Relaxed structures from a DFT study of Ta substituting for Sc at the Σ5 (310)[001] symmetric tilt grain boundary in L12 Al3Sc

They can include metastable forms and reference structures, such as a clean host or a free molecule. Learned potentials proposed many of the starting structures, and made any amorphous part.

A periodic cell (Al132Sc43Ta), relaxed in r2SCAN with the first 24 atoms held:
176
Lattice="8.1732 0 0 4.0866 12.923 0 0 0 29.1493" pbc="T T T"
Al 3.065 8.679 0.652
Al 7.152 8.679 0.652
Al 3.065 2.18 0.864
Al 7.152 2.18 0.864
Al 1.022 0.281 1.239
Al 5.108 0.281 1.239
Al 5.108 6.674 1.205
Al 9.195 6.674 1.205
Al 3.065 4.714 1.862
Al 7.152 4.714 1.862
Sc 7.152 11.267 1.947
Sc 11.238 11.267 1.947
Al 3.065 8.885 27.265
Al 7.152 8.885 27.265
Al 3.065 2.257 27.366
Al 7.152 2.257 27.366
Sc 5.108 10.694 28.375
Sc 9.195 10.694 28.375
Al 7.152 12.734 28.604
Al 11.238 12.734 28.604
Sc 5.108 3.984 28.725
Sc 9.195 3.984 28.725
Al 3.065 6.12 28.768
Al 7.152 6.12 28.768
Al 5.108 9.312 2.434
Al 9.194 9.313 2.435
Al 1.022 2.921 2.506
Al 5.109 2.921 2.506
Sc 3.065 7.359 3.22
Sc 7.151 7.359 3.221
Al 3.065 0.922 3.258
Al 7.152 0.922 3.259
Al 5.107 5.431 3.856
Al 9.194 5.432 3.856
Al 5.107 11.909 3.854
Al 9.194 11.909 3.854
Sc 3.065 3.52 4.541
Sc 7.152 3.52 4.542
Al 7.151 9.95 4.494
Al 11.236 9.951 4.494
Al 1.021 1.567 5.159
Al 5.107 1.567 5.158
Al 5.107 8.017 5.154
Al 9.194 8.016 5.154
Al 3.063 6.085 5.82
Al 7.15 6.084 5.821
Sc 7.149 12.545 5.793
Sc 11.236 12.546 5.794
Al 5.107 10.6 6.444
Al 9.193 10.6 6.443
Al 5.106 4.155 6.476
Al 9.194 4.155 6.475
Al 3.063 2.204 7.112
Al 7.149 2.204 7.117
Sc 3.062 8.66 7.117
Sc 7.149 8.658 7.118
Al 1.019 0.271 7.738
Al 5.106 0.27 7.738
Al 5.103 6.724 7.755
Al 9.194 6.724 7.755
Sc 3.061 4.786 8.429
Sc 7.148 4.788 8.434
Al 7.148 11.248 8.378
Al 11.235 11.249 8.379
Al 1.016 2.85 9.071
Al 5.106 2.849 9.071
Al 5.106 9.293 9.058
Al 9.192 9.292 9.058
Sc 3.061 0.896 9.684
Sc 7.148 0.894 9.695
Al 3.061 7.362 9.755
Al 7.148 7.362 9.761
Al 5.101 11.9 10.313
Al 9.195 11.9 10.313
Al 5.101 5.461 10.374
Al 9.193 5.462 10.373
Sc 7.149 9.97 10.928
Sc 11.235 9.966 10.929
Al 3.061 3.441 10.997
Al 7.148 3.44 11.018
Al 1.025 1.518 11.656
Al 5.097 1.518 11.656
Al 5.105 8.062 11.779
Al 9.192 8.061 11.778
Al 7.147 12.504 12.325
Al 11.234 12.489 12.35
Sc 3.062 6.011 12.379
Sc 7.148 5.994 12.384
Al 5.078 4.005 12.686
Al 9.218 4.006 12.685
Al 5.111 10.686 12.803
Al 9.185 10.687 12.803
Ta 3.058 2.184 13.603
Sc 7.147 2.251 13.797
Al 1.049 0.24 14.028
Al 5.071 0.242 14.028
Al 5.104 6.792 14.203
Al 9.197 6.792 14.203
Sc 7.15 8.935 14.153
Sc 3.062 8.972 14.16
Al 4.969 4.209 15.195
Al 9.338 4.209 15.194
Al 5.116 10.769 15.439
Al 9.181 10.77 15.44
Al 7.152 6.242 15.774
Al 3.065 6.284 15.799
Al 7.15 12.66 15.796
Al 11.237 12.695 15.797
Al 5.113 8.211 16.434
Al 9.191 8.211 16.434
Sc 1.053 1.671 16.499
Sc 5.077 1.67 16.5
Al 7.152 3.606 16.91
Al 3.066 3.612 17.077
Al 7.15 9.999 17.073
Al 11.237 10.012 17.06
Sc 5.114 5.549 17.771
Sc 9.19 5.55 17.77
Al 5.102 12.017 17.822
Al 9.202 12.016 17.822
Al 3.065 1.02 18.419
Al 7.153 1.025 18.396
Al 3.065 7.49 18.42
Al 7.152 7.493 18.413
Al 1.004 2.973 19.059
Al 5.128 2.973 19.059
Sc 5.106 9.411 19.101
Sc 9.196 9.411 19.101
Al 3.065 4.91 19.718
Al 7.151 4.908 19.713
Al 7.151 11.36 19.716
Al 11.238 11.364 19.715
Sc 1.022 0.381 20.353
Sc 5.111 0.381 20.352
Al 5.106 6.84 20.377
Al 9.199 6.84 20.377
Al 3.065 2.33 20.999
Al 7.152 2.327 21.006
Al 3.065 8.774 21.036
Al 7.152 8.773 21.034
Sc 5.111 4.269 21.678
Sc 9.194 4.269 21.679
Al 5.11 10.719 21.676
Al 9.195 10.719 21.676
Al 3.065 6.203 22.314
Al 7.152 6.204 22.309
Al 7.153 12.656 22.3
Al 11.239 12.656 22.299
Al 1.024 1.68 22.939
Al 5.107 1.68 22.939
Sc 5.11 8.138 22.988
Sc 9.196 8.138 22.988
Al 3.066 3.63 23.614
Al 7.152 3.63 23.615
Al 7.153 10.078 23.636
Al 11.24 10.076 23.636
Sc 5.109 12.03 24.244
Sc 9.196 12.03 24.243
Al 5.109 5.565 24.313
Al 9.195 5.565 24.313
Al 3.066 1.025 24.874
Al 7.153 1.025 24.873
Al 3.067 7.459 24.935
Al 7.154 7.46 24.935
Sc 1.022 2.965 25.483
Sc 5.109 2.966 25.483
Al 5.108 9.485 25.587
Al 9.195 9.484 25.586
Al 7.151 11.402 26.223
Al 11.238 11.402 26.223
Al 3.066 4.861 26.339
Al 7.152 4.86 26.339
Al 1.022 0.445 26.894
Al 5.108 0.445 26.893
Sc 5.108 6.899 26.94
Sc 9.195 6.899 26.939

A slab (Al132Sc43Ta), relaxed in r2SCAN with the first 24 atoms held:
176
Lattice="8.1732 0 0 4.0866 12.923 0 0 0 42.1" pbc="T T F"
Al 3.065 2.261 19.645
Al 7.152 2.261 19.645
Al 3.065 8.894 19.55
Al 7.152 8.894 19.55
Sc 5.108 10.706 20.662
Sc 9.195 10.706 20.662
Al 7.152 12.741 20.888
Al 11.238 12.741 20.888
Sc 5.108 3.992 20.997
Sc 9.195 3.992 20.997
Al 3.065 6.126 21.046
Al 7.152 6.126 21.046
Al 3.065 8.679 22.084
Al 7.152 8.679 22.084
Al 3.065 2.187 22.296
Al 7.152 2.187 22.296
Al 5.108 6.667 22.637
Al 9.195 6.667 22.637
Al 1.022 0.276 22.675
Al 5.108 0.276 22.675
Al 3.065 4.716 23.289
Al 7.152 4.716 23.289
Sc 7.152 11.261 23.374
Sc 11.238 11.261 23.374
Al 5.108 6.749 6.494
Al 9.194 6.748 6.494
Sc 3.064 8.95 6.646
Sc 7.151 8.95 6.646
Al 5.104 4.3 7.475
Al 9.191 4.299 7.475
Al 5.11 10.806 7.559
Al 9.196 10.805 7.56
Al 7.152 12.477 8.047
Al 11.239 12.476 8.047
Al 3.066 6.315 8.168
Al 7.152 6.315 8.168
Sc 1.024 1.637 8.606
Sc 5.111 1.637 8.606
Al 5.105 8.256 8.774
Al 9.191 8.255 8.774
Al 3.063 3.638 9.277
Al 7.15 3.638 9.277
Al 7.152 10.036 9.411
Al 11.239 10.036 9.411
Al 5.109 11.98 10.046
Al 9.195 11.98 10.046
Sc 5.108 5.61 10.134
Sc 9.195 5.61 10.134
Al 3.065 1.011 10.599
Al 7.152 1.011 10.599
Al 3.066 7.518 10.751
Al 7.153 7.518 10.752
Al 1.024 2.968 11.284
Al 5.111 2.968 11.285
Sc 5.109 9.419 11.467
Sc 9.196 9.419 11.467
Al 3.066 4.884 12.008
Al 7.152 4.884 12.008
Al 7.152 11.373 11.991
Al 11.239 11.373 11.991
Sc 1.023 0.381 12.595
Sc 5.109 0.381 12.595
Al 5.11 6.837 12.707
Al 9.196 6.837 12.707
Al 3.066 2.324 13.253
Al 7.152 2.324 13.254
Al 3.064 8.786 13.363
Al 7.151 8.786 13.363
Sc 5.109 4.252 13.964
Sc 9.196 4.252 13.964
Al 5.11 10.738 13.974
Al 9.196 10.738 13.974
Al 3.066 6.196 14.622
Al 7.153 6.196 14.622
Al 7.153 12.669 14.57
Al 11.239 12.669 14.57
Al 1.022 1.679 15.208
Al 5.109 1.679 15.208
Sc 5.109 8.145 15.291
Sc 9.196 8.145 15.291
Al 3.066 3.627 15.897
Al 7.152 3.627 15.897
Al 7.152 10.088 15.928
Al 11.239 10.088 15.928
Sc 5.109 12.04 16.529
Sc 9.196 12.04 16.529
Al 5.109 5.564 16.607
Al 9.195 5.564 16.607
Al 3.065 1.03 17.149
Al 7.151 1.03 17.149
Al 3.065 7.459 17.227
Al 7.152 7.458 17.227
Sc 1.022 2.964 17.763
Sc 5.109 2.964 17.763
Al 5.109 9.494 17.877
Al 9.196 9.494 17.877
Al 7.153 11.412 18.507
Al 11.239 11.412 18.507
Al 3.066 4.864 18.62
Al 7.152 4.864 18.621
Al 1.022 0.452 19.176
Al 5.108 0.452 19.175
Sc 5.109 6.909 19.226
Sc 9.195 6.909 19.226
Al 1.021 2.924 23.931
Al 5.108 2.924 23.93
Al 5.109 9.307 23.863
Al 9.196 9.306 23.864
Sc 3.065 7.351 24.644
Sc 7.152 7.352 24.646
Al 3.065 0.919 24.683
Al 7.151 0.919 24.684
Al 5.107 5.429 25.29
Al 9.195 5.429 25.291
Al 5.107 11.906 25.278
Al 9.197 11.905 25.279
Al 7.152 9.943 25.92
Al 11.239 9.945 25.916
Sc 3.064 3.516 25.962
Sc 7.15 3.52 25.963
Al 1.02 1.567 26.585
Al 5.109 1.567 26.585
Al 5.108 8.009 26.575
Al 9.196 8.009 26.575
Al 3.064 6.078 27.247
Sc 7.152 12.543 27.213
Sc 11.239 12.542 27.219
Al 7.151 6.081 27.252
Al 5.105 4.148 27.91
Al 9.196 4.148 27.91
Al 5.11 10.599 27.865
Al 9.193 10.599 27.865
Al 3.064 2.209 28.549
Al 7.15 2.212 28.543
Sc 3.065 8.65 28.523
Sc 7.151 8.655 28.539
Al 1.026 0.275 29.16
Al 5.105 0.275 29.16
Al 5.111 6.725 29.189
Al 9.192 6.725 29.188
Al 7.151 11.247 29.799
Al 11.238 11.247 29.792
Sc 3.065 4.803 29.88
Sc 7.151 4.792 29.876
Al 1.024 2.848 30.5
Al 5.106 2.848 30.501
Al 5.093 9.306 30.464
Al 9.209 9.306 30.463
Sc 3.064 0.889 31.116
Sc 7.151 0.904 31.1
Al 3.065 7.405 31.192
Al 7.15 7.377 31.17
Al 5.1 11.888 31.723
Al 9.203 11.888 31.723
Al 5.106 5.429 31.843
Al 9.198 5.427 31.844
Ta 11.238 10.022 32.244
Sc 7.152 9.944 32.352
Al 3.064 3.459 32.485
Al 7.15 3.47 32.482
Al 1.023 1.497 33.103
Al 5.106 1.497 33.104
Al 5.046 8.088 33.092
Al 9.252 8.087 33.093
Sc 3.064 6.058 33.793
Sc 7.151 6.125 33.766
Al 7.151 12.407 33.833
Al 11.238 12.433 33.774
Al 5.019 10.635 34.183
Al 9.284 10.636 34.182
Al 5.109 4.079 34.309
Al 9.192 4.078 34.309
Sc 3.064 2.11 35.075
Sc 7.151 2.13 35.057
Al 1.004 0.117 35.544
Al 5.123 0.118 35.544

A slab (Al132Sc43Ta), relaxed in r2SCAN with the first 24 atoms held:
176
Lattice="8.1732 0 0 4.0866 12.923 0 0 0 42.1" pbc="T T F"
Al 3.065 2.261 19.645
Al 7.152 2.261 19.645
Al 3.065 8.894 19.55
Al 7.152 8.894 19.55
Sc 5.108 10.706 20.662
Sc 9.195 10.706 20.662
Al 7.152 12.741 20.888
Al 11.238 12.741 20.888
Sc 5.108 3.992 20.997
Sc 9.195 3.992 20.997
Al 3.065 6.126 21.046
Al 7.152 6.126 21.046
Al 3.065 8.679 22.084
Al 7.152 8.679 22.084
Al 3.065 2.187 22.296
Al 7.152 2.187 22.296
Al 5.108 6.667 22.637
Al 9.195 6.667 22.637
Al 1.022 0.276 22.675
Al 5.108 0.276 22.675
Al 3.065 4.716 23.289
Al 7.152 4.716 23.289
Sc 7.152 11.261 23.374
Sc 11.238 11.261 23.374
Al 5.108 6.749 6.494
Al 9.195 6.749 6.494
Sc 3.064 8.952 6.645
Sc 7.151 8.952 6.645
Al 5.104 4.301 7.477
Al 9.191 4.301 7.477
Al 5.11 10.807 7.561
Al 9.197 10.807 7.561
Al 7.152 12.477 8.048
Al 11.239 12.477 8.048
Al 3.066 6.316 8.169
Al 7.152 6.316 8.169
Sc 1.024 1.637 8.607
Sc 5.111 1.637 8.607
Al 5.105 8.256 8.774
Al 9.192 8.256 8.774
Al 3.063 3.639 9.278
Al 7.15 3.639 9.278
Al 7.153 10.035 9.412
Al 11.239 10.035 9.412
Al 5.109 11.98 10.047
Al 9.195 11.98 10.047
Sc 5.108 5.611 10.135
Sc 9.195 5.611 10.135
Al 3.065 1.011 10.6
Al 7.152 1.011 10.6
Al 3.066 7.519 10.753
Al 7.153 7.518 10.753
Al 1.024 2.968 11.285
Al 5.111 2.968 11.285
Sc 5.109 9.419 11.468
Sc 9.196 9.419 11.468
Al 3.066 4.884 12.009
Al 7.152 4.884 12.009
Al 7.153 11.373 11.992
Al 11.239 11.373 11.992
Sc 1.023 0.381 12.596
Sc 5.109 0.381 12.596
Al 5.109 6.837 12.707
Al 9.196 6.837 12.707
Al 3.066 2.324 13.254
Al 7.153 2.324 13.254
Al 3.065 8.786 13.364
Al 7.151 8.786 13.364
Sc 5.109 4.252 13.965
Sc 9.196 4.252 13.965
Al 5.11 10.738 13.975
Al 9.196 10.738 13.975
Al 3.066 6.195 14.623
Al 7.153 6.195 14.623
Al 7.153 12.669 14.571
Al 11.239 12.669 14.571
Al 1.022 1.679 15.209
Al 5.109 1.679 15.209
Sc 5.109 8.144 15.291
Sc 9.196 8.145 15.291
Al 3.066 3.627 15.897
Al 7.152 3.627 15.897
Al 7.152 10.088 15.929
Al 11.239 10.088 15.929
Sc 5.109 12.04 16.53
Sc 9.196 12.04 16.53
Al 5.109 5.564 16.607
Al 9.195 5.564 16.607
Al 3.065 1.031 17.149
Al 7.152 1.031 17.149
Al 3.065 7.458 17.228
Al 7.152 7.458 17.228
Sc 1.022 2.964 17.763
Sc 5.109 2.964 17.763
Al 5.109 9.494 17.878
Al 9.195 9.494 17.878
Al 7.153 11.413 18.508
Al 11.239 11.412 18.507
Al 3.066 4.864 18.621
Al 7.152 4.864 18.621
Al 1.022 0.452 19.176
Al 5.108 0.452 19.176
Sc 5.108 6.908 19.227
Sc 9.195 6.908 19.226
Al 1.02 2.921 23.929
Al 5.108 2.921 23.928
Al 5.109 9.308 23.864
Al 9.196 9.308 23.864
Sc 3.065 7.357 24.645
Sc 7.152 7.356 24.645
Al 3.064 0.915 24.684
Al 7.151 0.915 24.685
Al 5.108 5.433 25.283
Al 9.194 5.433 25.283
Al 5.108 11.903 25.281
Al 9.196 11.903 25.281
Al 7.152 9.946 25.921
Al 11.239 9.947 25.922
Sc 3.064 3.519 25.954
Sc 7.15 3.519 25.959
Al 1.02 1.563 26.576
Al 5.108 1.563 26.577
Al 5.109 8.016 26.579
Al 9.195 8.016 26.579
Al 3.064 6.088 27.247
Al 7.151 6.086 27.249
Sc 7.152 12.538 27.218
Sc 11.238 12.537 27.224
Al 5.108 4.153 27.895
Al 9.193 4.153 27.895
Al 5.109 10.595 27.872
Al 9.194 10.595 27.873
Al 3.064 2.21 28.523
Al 7.151 2.209 28.533
Sc 3.065 8.663 28.542
Sc 7.152 8.658 28.543
Al 1.022 0.273 29.159
Al 5.109 0.273 29.159
Al 5.107 6.733 29.188
Al 9.196 6.732 29.189
Al 7.152 11.248 29.816
Al 11.238 11.246 29.831
Sc 3.065 4.796 29.851
Sc 7.151 4.802 29.861
Al 1.014 2.858 30.462
Al 5.116 2.857 30.462
Al 5.105 9.295 30.492
Al 9.197 9.296 30.492
Sc 3.065 0.918 31.093
Sc 7.152 0.908 31.113
Al 3.065 7.382 31.194
Al 7.152 7.373 31.202
Al 5.106 11.897 31.745
Al 9.199 11.898 31.744
Al 5.107 5.425 31.83
Al 9.198 5.426 31.83
Al 3.064 3.499 32.385
Sc 7.153 9.967 32.384
Sc 11.239 9.974 32.413
Al 7.151 3.471 32.454
Al 1.006 1.526 33.027
Al 5.123 1.527 33.027
Al 5.112 8.022 33.124
Al 9.19 8.022 33.122
Al 7.152 12.476 33.743
Sc 7.151 6.009 33.79
Sc 3.065 6.065 33.781
Al 11.239 12.49 33.925
Al 5.039 4.041 34.333
Al 9.263 4.042 34.335
Al 5.119 10.751 34.282
Al 9.188 10.752 34.282
Ta 3.064 2.112 34.683
Sc 7.152 2.214 35.033
Al 1.174 0.323 35.523
Al 4.954 0.326 35.521

A slab (Al132Sc43Ta), relaxed in r2SCAN with the first 24 atoms held:
176
Lattice="8.1732 0 0 4.0866 12.923 0 0 0 42.1" pbc="T T F"
Al 3.065 2.261 19.645
Al 7.152 2.261 19.645
Al 3.065 8.894 19.55
Al 7.152 8.894 19.55
Sc 5.108 10.706 20.662
Sc 9.195 10.706 20.662
Al 7.152 12.741 20.888
Al 11.238 12.741 20.888
Sc 5.108 3.992 20.997
Sc 9.195 3.992 20.997
Al 3.065 6.126 21.046
Al 7.152 6.126 21.046
Al 3.065 8.679 22.084
Al 7.152 8.679 22.084
Al 3.065 2.187 22.296
Al 7.152 2.187 22.296
Al 5.108 6.667 22.637
Al 9.195 6.667 22.637
Al 1.022 0.276 22.675
Al 5.108 0.276 22.675
Al 3.065 4.716 23.289
Al 7.152 4.716 23.289
Sc 7.152 11.261 23.374
Sc 11.238 11.261 23.374
Al 5.107 6.735 6.465
Al 9.195 6.629 6.554
Sc 3.008 8.905 6.647
Sc 7.21 8.9 6.646
Al 9.194 4.089 7.475
Al 5.098 4.28 7.456
Al 9.198 11.004 7.492
Al 5.112 10.652 7.614
Al 6.989 12.621 8.055
Al 11.404 12.621 8.058
Al 3.092 6.259 8.156
Al 7.126 6.258 8.158
Sc 5.115 1.616 8.597
Al 5.108 8.204 8.775
Al 9.194 8.271 8.756
Ta 1.02 1.731 8.954
Al 3.068 3.595 9.292
Al 7.145 3.602 9.295
Al 7.166 10.069 9.384
Al 11.228 10.067 9.383
Al 5.112 12.016 10.044
Al 9.197 12.001 10.036
Sc 5.108 5.588 10.138
Sc 9.196 5.588 10.116
Al 3.064 1.018 10.633
Al 7.154 1.02 10.636
Al 3.066 7.522 10.732
Al 7.155 7.523 10.733
Al 5.11 2.965 11.302
Al 1.022 2.975 11.352
Sc 5.111 9.432 11.441
Sc 9.197 9.428 11.447
Al 3.069 4.894 12.016
Al 7.15 4.895 12.018
Al 7.154 11.378 11.982
Al 11.241 11.377 11.983
Sc 1.023 0.381 12.622
Sc 5.109 0.385 12.597
Al 5.11 6.844 12.695
Al 9.197 6.842 12.695
Al 3.075 2.326 13.277
Al 7.144 2.326 13.279
Al 3.068 8.788 13.349
Al 7.15 8.786 13.349
Sc 5.108 4.264 13.975
Sc 9.197 4.251 13.961
Al 5.111 10.736 13.969
Al 9.198 10.738 13.968
Al 3.065 6.202 14.618
Al 7.155 6.202 14.618
Al 7.154 12.667 14.58
Al 11.239 12.667 14.58
Al 1.023 1.678 15.224
Al 5.109 1.679 15.213
Sc 5.11 8.146 15.285
Sc 9.196 8.149 15.284
Al 3.064 3.631 15.901
Al 7.154 3.631 15.9
Al 7.152 10.089 15.925
Al 11.24 10.09 15.924
Sc 5.109 12.038 16.533
Sc 9.196 12.039 16.531
Al 5.109 5.568 16.607
Al 9.196 5.567 16.605
Al 3.064 1.03 17.153
Al 7.153 1.031 17.152
Al 3.065 7.462 17.225
Al 7.152 7.462 17.225
Sc 1.022 2.967 17.768
Sc 5.109 2.967 17.763
Al 5.109 9.494 17.876
Al 9.196 9.494 17.874
Al 7.153 11.412 18.508
Al 11.239 11.412 18.508
Al 3.066 4.867 18.621
Al 7.152 4.867 18.62
Al 1.022 0.452 19.178
Al 5.109 0.453 19.176
Sc 5.109 6.91 19.224
Sc 9.195 6.911 19.226
Al 1.021 2.923 23.929
Al 5.107 2.923 23.929
Al 5.109 9.308 23.863
Al 9.196 9.308 23.864
Sc 3.065 7.354 24.644
Sc 7.151 7.353 24.644
Al 3.064 0.916 24.686
Al 7.151 0.916 24.686
Al 5.108 5.429 25.287
Al 9.194 5.43 25.287
Al 5.109 11.904 25.281
Al 9.196 11.904 25.281
Al 7.152 9.945 25.919
Al 11.239 9.945 25.919
Sc 3.063 3.516 25.958
Sc 7.15 3.516 25.958
Al 1.021 1.565 26.587
Al 5.107 1.565 26.587
Al 5.108 8.012 26.575
Al 9.195 8.012 26.575
Al 3.064 6.079 27.248
Al 7.15 6.079 27.248
Sc 7.152 12.541 27.221
Sc 11.239 12.541 27.221
Al 5.107 4.146 27.903
Al 9.194 4.146 27.903
Al 5.108 10.597 27.869
Al 9.195 10.597 27.869
Al 3.064 2.208 28.544
Al 7.15 2.208 28.544
Sc 3.065 8.655 28.533
Sc 7.152 8.655 28.533
Al 1.022 0.277 29.169
Al 5.109 0.277 29.169
Al 5.108 6.727 29.18
Al 9.194 6.727 29.18
Al 7.152 11.25 29.812
Al 11.239 11.25 29.812
Sc 3.064 4.791 29.866
Sc 7.151 4.791 29.866
Al 1.022 2.849 30.498
Al 5.109 2.849 30.498
Al 5.108 9.301 30.47
Al 9.195 9.301 30.47
Sc 3.065 0.907 31.114
Sc 7.152 0.907 31.114
Al 3.065 7.376 31.181
Al 7.151 7.376 31.181
Al 5.109 11.906 31.743
Al 9.195 11.906 31.743
Al 5.108 5.422 31.834
Al 9.195 5.422 31.834
Sc 7.152 9.973 32.369
Sc 11.239 9.973 32.369
Al 3.064 3.471 32.478
Al 7.151 3.471 32.478
Al 1.022 1.52 33.117
Al 5.108 1.52 33.117
Al 5.107 8.034 33.09
Al 9.194 8.034 33.09
Sc 3.064 6.075 33.779
Sc 7.151 6.075 33.779
Al 7.152 12.476 33.857
Al 11.238 12.476 33.857
Al 5.108 4.102 34.296
Al 9.195 4.102 34.297
Al 5.11 10.725 34.255
Al 9.197 10.725 34.255
Sc 3.064 2.188 35.084
Sc 7.151 2.188 35.084
Al 1.02 0.212 35.593
Al 5.106 0.212 35.593
